First-principles data

1. intermediate in the aqueous cleavage of the Si-Br bond of Si(SiH3)3-Br (a cluster model of silicon after a halogen's etch) by HF2⁻, no further explicit waters, etchant at 1 mol/L, associative path; at this point: adduct: ωB97M-V/SMD//B3LYP-D4 Si–Br(leaving group) Wiberg bond index 0.27, IAO atomic charge at the Si centre 0.42 e, charge of the departing Br atom in the intrinsic atomic orbital basis -0.68 e, WBI of the newly formed Si–F bond 0.43
2. second transition state in the aqueous cleavage of the Si-Br bond of Si(SiH3)3-Br (a cluster model of silicon after a halogen's etch) by H3PO4, 3 further explicit waters, etchant at 1 mol/L, associative path; at this point: Si-Br breaks and H transfer: ωB97M-V/SMD//B3LYP-D4 Si–Br(leaving group) Wiberg bond index 0.20, IAO atomic charge at the Si centre 0.35 e, charge of the departing Br atom in the intrinsic atomic orbital basis -0.68 e